DFT results

bare RuAl(110), surface Ru atom (bonded to H, 6 Al and 4 Ru; 0.1 Å above the adsorbate-free surface's top heavy atom) beside reacted AlHMe2 (split into C2H6Al (on Ru) and H (on Ru)), coverage 1.00 per nm² by RPBE ΔSCF on r²SCAN+rVV10 geometries (remark: its lab check passed, but had no case like this; its calibration, in a metal, may not carry over; other products may be lower) → binding energy Eb of the ruthenium 3d5/2 level with respect to the Fermi energy after calibration to one experimental line 278.64 eV
Ru(0001) with one hcp-bound O atom per four top-layer Ru atoms (2×2 periodicity), surface Ru atom (bonded to O and 9 Ru, and to Cl of the adsorbate; 1.1 Å below the adsorbate-free surface's top heavy atom; one of 2 alike) beside reacted HCl (split into Cl (on Ru) and H (on Ru)), adsorption density 0.99 nm⁻² by RPBE ΔSCF on r²SCAN+rVV10 geometries (remark: other products may be lower) → binding energy Eb of the ruthenium 3d5/2 level with respect to the Fermi energy after calibration to one experimental line 280.11 eV, Ru 3d5/2 binding energy shift relative to the substrate peak 0.11 eV
clean surface of InGaZnO4 in the amorphous phase, Ru atom (bonded to 10 C, and to In of the surface) of intact adsorbed RuCp2, adsorption density 0.86 nm⁻² by PBEsol ΔSCF on r²SCAN+rVV10 geometries (remark: its lab check passed, but had no case like this; one small patch, and a learned potential made the glass; its calibration, in a metal, may not carry over; a bond of the surface opens; less sure for a transition metal in a compound) → Ru 3d5/2 core-electron binding energy (CEBE) from the adsorbate-free substrate's vacuum level on a scale anchored to one measured line 287.24 eV
clean Mo(110), Ru atom (bonded to 8 C, and to Mo of the surface) of intact adsorbed RuCpEt(CO)2, adsorption density 0.89 nm⁻² by RPBE ΔSCF on r²SCAN+rVV10 geometries (remark: its lab check passed, but had no case like this; its calibration, in a metal, may not carry over; less sure for a transition metal in a compound) → binding energy Eb of the ruthenium 3d5/2 level with respect to the Fermi energy after calibration to one experimental line 280.54 eV